Computed values

- Al₄N₃Sb in Pm, #6: AM05 (remark: doubtful: it includes the strain energy of another functional's geometry) ΔE_f -0.63 eV/atom
- NbGa₃ in I4/mmm, #139, +0.8% uniaxial strain along [001]: DFT (PBEsol) density of states within about 0.2 eV of the Fermi energy 0.163 states/eV per atom, mean Fermi velocity ⟨v_F⟩ 3.501 10⁵ m/s, ħω_p,ab 2.238 eV, direction-averaged resistivity scaling figure of merit (ρ_0λ) 45.17 10⁻¹⁶ Ω m², ρ_0λ within the basal plane 51.91 10⁻¹⁶ Ω m², ρλ figure of merit for c-axis transport 35.86 10⁻¹⁶ Ω m²
- Ca₂InSn in P4/mmm, #123: HSE06 hybrid DFT calculated bandgap energy 0.00 eV
- orthorhombic ruthenium diboride, +1.5% shear strain between [001] and [100]: HSE06 hybrid DFT density of states within about 0.2 eV of the Fermi energy 0.119 states/eV per atom, strain energy E_s 0.743 meV/atom, τ_shear 1.784 GPa
- CsAg2Br3 in Immm: SevenNet-0+D3(BJ) (machine-learned potential) shear modulus (VRH average) 7.34 GPa, Hill-averaged Young's modulus 20.04 GPa, Poisson's ratio (Hill) 0.365, v_L (polycrystal) 2.591 km s⁻¹, polycrystalline shear wave velocity 1.193 km s⁻¹, Debye temperature from elastic constants 126.6 K
- InGa4AsBi4 in R3m: r2SCAN meta-GGA (remark: without LO-TO splitting) ω_max(Γ) 232 cm^-1
- FrOsF₆ in R3̄m, #166, -1% biaxial strain in the (10-10) plane: HSE06 hybrid DFT cell volume per atom 20.5 A^3/atom
- AlInSbBi in Pmm2, #25, -0.8% biaxial strain in the (010) plane: PBE0 (remark: doubtful: the run may have ended in a false, metastable or unconverged electronic or spin state) calculated smallest direct gap 0.367 eV
- HfNb₃PdIn in P1, #1: HSE06 hybrid DFT density of states within about 0.4 eV of the Fermi energy 0.627 states/eV per atom
- Cs₂LiSb in F4̄3m, #216: TASK (remark: doubtful) m_h* (harmonic average over directions) 1.160 m_e
- Cd2HgS2Te in I-4m2: DFT (PBEsol) K_0 53 GPa
- D019 Fe₃Ga: optB86b-vdW total magnetic moment per atom 1.57 μB/atom